Calculated properties

At the PBE+D3(BJ) level, WSeTe (P63mc) (-1.5% biaxial strain in the (0001) plane) shows a static dielectric constant κ of 16.
At the DFT (PBE) level, tetragonal SnZrSr<sub>2</sub>O<sub>6</sub> (#87) shows a volume per atom of 14 Å³ per atom.
According to PBE+U, cubic Co<sub>2</sub>Ta<sub>2</sub>O<sub>6</sub>F (#227) has a ΔE<sub>f</sub> of -2.4 eV/atom.
At the DFT (PBE) level, rhombohedral KO<sub>3</sub>Br (#160) (+2.4% uniaxial strain along [1-100], other dimensions held) shows an average distance from each atom to its closest neighbor of 1.930 Å, a minimum distance from Br to its nearest neighbors of 1.691 Å and a largest Br–ligand distance in the first coordination shell of 1.693 Å.
At the vdW-DF-C09 level, trigonal Al<sub>2</sub>InNP<sub>2</sub> (#156) shows a volume per atom of 19 Å³ per atom.
At the DFT (PBEsol) level, trigonal MoNbN<sub>2</sub> (#164) shows a density of states within about 0.2 eV of the Fermi energy of 0.393 states/eV per atom, an average band velocity magnitude at E<sub>F</sub> of 6.106 10⁵ m/s, a G<sub>VRH</sub> of 224.0 GPa, an E<sub>Hill</sub> of 555.4 GPa, a C<sub>11</sub> of 560.0 GPa and a C<sub>12</sub> of 234.9 GPa.
According to DFT (PBEsol), trigonal Sn<sub>2</sub>Si<sub>4</sub>C<sub>5</sub>Ge (#156) (+2.4% biaxial strain in the (10-10) plane) has a volume per atom of 14 Å³ per atom.
According to DFT (PBE), tetragonal Bi<sub>4</sub>Re<sub>2</sub>CaSr (#99) (on the lattice of SrCaMn2Bi4) (remark: doubtful) has a density of states within about 0.2 eV of the Fermi energy of 0.837 states/eV per atom.